Computed values

* TiVC in Cmmm: r2SCAN+SOC (remark: doubtful: it includes the strain energy of another functional's geometry) formation energy -0.7 eV/atom
* PdAuSn in I4mm: OFR2 formation energy -0.3 eV/atom
* TiTaHfRu₃ in P3m1: optB86b-vdW formation energy -0.6 eV/atom
* HfNb₃P₄ in Pm3̄m: r2SCAN-L formation energy -0.8 eV/atom
* Hf₂Ti₂CN₃ in Pmm2: GGA-PBEsol formation energy -1.7 eV/atom
* Fe2AlSi2 in P-3m1: GGA-PBEsol formation energy -0.4 eV/atom
* Mo₂Cr₃Fe in R3̄m: LDA formation energy 0.0 eV/atom
* Al5As2Sb3 in Imm2: LDA (remark: doubtful: it includes the strain energy of another functional's geometry) formation energy -0.2 eV/atom
* NbZr₂TiN₄ in Pmm2: r²SCAN formation energy -1.7 eV/atom
* W₂RuAg in Cmmm: r²SCAN formation energy 0.5 eV/atom
* Al3PAs2 in P63mc: LDA (remark: doubtful: it includes the strain energy of another functional's geometry) formation energy -0.5 eV/atom
* TiNb₂Mo₃ in P4/mmm: HSE (remark: doubtful: it includes the strain energy of another functional's geometry) formation energy -0.1 eV/atom
* Ca2VNi2 in C2/m: LDA (remark: doubtful: it includes the strain energy of another functional's geometry) formation energy 0.1 eV/atom
* NbNi5 in Cmmm: MACE-MPA-0 (machine-learned potential) formation energy -0.2 eV/atom
* VMo₃Cu₄Al₄ in I4mm: GGA-PBEsol formation energy -0.2 eV/atom
* V₄Ni in C2/m: r²SCAN formation energy -0.1 eV/atom